With HSE06 hybrid DFT, we obtain for a (110) film of TiTaMnIr (about 9 Å thick, with Pd for the outermost Ir) a work function of 4.56 eV.
With GGA-PBEsol, we obtain for a slab cut parallel to the (10$\bar{1}$0) plane of NiGe (nickel monogermanide) (roughly 10 angstroms thick) a work function of 4.71 eV.
With HSE06 hybrid DFT, we obtain for the (11$\bar{2}$0) surface of hexagonal Co$_2$AgAl intermetallic (P$\bar{6}$m2) (8.0 Å thick) (remark: doubtful: the run may have ended in a false, metastable or unconverged electronic or spin state) a work function of 4.22 eV.
With vdW-DF3-opt1, we obtain for the (311) surface of L12 TiIr3 (Pm-3m) (6.9 Å film) a work function of 4.80 eV.
With HISS, we obtain for the (010) surface of Cr2NiB2 (Immm) (10.8 Å film) a work function of 5.25 eV.
Calculations on the (001) surface of monoclinic RhCo$_3$Ni$_2$Al$_6$ intermetallic (C2/m) (12.2 Å thick) with HSEsol (remark: doubtful) yield a work function of 4.86 eV.
With HSE06 hybrid DFT, we obtain for a (010)-oriented orthorhombic CuGe$_2$As$_3$ surface (Imm2) (11.8 Å thick) a work function of 4.73 eV.
With GGA-PBEsol, we obtain for a (100) film of Zr2Co2Sn (about 11 Å thick (on the ordered crystal's own axes), with Fe for the outermost Co) a work function of 3.58 eV.
With vdW-DF-C09, we obtain for the (001) surface of monoclinic Fe$_4$Pt$_3$Pd$_2$ intermetallic (C2/m) (7.7 Å thick) a work function of 4.89 eV.
Calculations on a (010)-oriented monoclinic GaAlAsSb surface (Cm) (13.3 Å thick) with r2SCAN meta-GGA yield a work function of 4.54 eV.
Calculations on the (11-20) surface of LuAuSi (P-6m2) (6.4 Å film) with r2SCAN+SOC yield a work function of 4.28 eV.
Calculations on a (100) film of MgNi2Si2 (about 11 Å thick (on the ordered crystal's own axes)) with mBEEF yield a work function of 4.76 eV.
Calculations on the (110) surface of Ti3MoSi4 (Cmc21) (11.7 Å film) with HSE06 hybrid DFT yield a work function of 4.60 eV.
With r2SCAN meta-GGA, we obtain for the (110) surface of Mg8La (I4/mmm) (20.3 Å film) a work function of 3.40 eV.
Calculations on the (10$\bar{1}$0) surface of hexagonal ScPd$_6$Sn$_2$ intermetallic (P$\bar{6}$2m) (12.9 Å thick) with r2SCAN+SOC yield a work function of 4.67 eV.
Calculations on a slab cut parallel to the (110) plane of YPd$_2$Sn intermetallic (thickness ~7 Å, Rh replacing the outermost Pd atoms) with HSE06 hybrid DFT yield a work function of 3.77 eV.
Calculations on the (10$\bar{1}$1) surface of rhombohedral Ag$_2$Cu$_3$ intermetallic (R$\bar{3}$m) (9.4 Å thick) with r2SCAN meta-GGA yield a work function of 4.27 eV.
With GGA-PBEsol, we obtain for the (100) surface of tetragonal WPd$_3$ intermetallic (I4/mmm) (7.7 Å thick) a work function of 5.11 eV.
With r2SCAN meta-GGA, we obtain for the (100) surface of tetragonal TaNbIn intermetallic (I4mm) (3.5 Å thick) a work function of 3.56 eV.
Calculations on the (110) surface of tetragonal Ta$_4$MoCr intermetallic (P4/mmm) (4.5 Å thick) with HSE06 hybrid DFT yield a work function of 4.63 eV.
With r2SCAN meta-GGA, we obtain for a slab cut parallel to the (10$\bar{1}$0) plane of Pt (platinum) (thickness ~10 Å, Ir replacing the outermost Pt atoms) a work function of 5.66 eV.
With rVV10, we obtain for a 2D form of monoclinic PtV$_2$S$_6$ (platinum vanadium sulfide) (C2/m) (1-layer-thick film) a work function of 5.66 eV.
Calculations on the (110) surface of tetragonal Zr$_2$Ti$_2$CrN$_5$ (zirconium titanium chromium nitride) (I4/mmm) (6.6 Å thick) with BLYP yield a work function of 2.20 eV.
With r2SCAN meta-GGA, we obtain for the (100) surface of tetragonal La$_2$RhAl$_4$Ge$_2$ (lanthanum rhodium aluminum germanide) (I4/mmm) (4.3 Å thick) a work function of 3.60 eV.
With r2SCAN meta-GGA, we obtain for the (110) surface of tetragonal Ba$_3$LaAg$_4$ intermetallic (P4/mmm) (8.3 Å thick) a work function of 2.49 eV.
With GGA-PBEsol, we obtain for the (100) surface of WRuNi2 (I-4m2) (3.7 Å film) a work function of 4.97 eV.
With r2SCAN meta-GGA, we obtain for the (100) surface of orthorhombic ZrMoO$_4$ (zirconium molybdenum oxide) (Cmmm) (13.4 Å thick) a work function of 5.06 eV.
Calculations on the (010) surface of orthorhombic Hf$_3$Ni$_2$Zn$_9$ intermetallic (Immm) (9.1 Å thick) with r2SCAN meta-GGA yield a work function of 4.48 eV.
Calculations on the (100) surface of TiWCu (P4/nmm) (7.8 Å film) with rMS-RPBEl yield a work function of 3.68 eV.
With r2SCAN meta-GGA, we obtain for the (001) surface of Zr8Cu (I4/mmm) (8.4 Å film) a work function of 3.56 eV.
With GGA-PBEsol, we obtain for the (10$\bar{1}$0) surface of trigonal MgLaIr$_2$Ge$_2$ (magnesium lanthanum iridium germanide) (P$\bar{3}$m1) (7.5 Å thick) a work function of 4.65 eV.
With r2SCAN+SOC, we obtain for the (110) surface of tetragonal TaMoN (tantalum molybdenum nitride) (P4/nmm) (6.5 Å thick) a work function of 3.79 eV.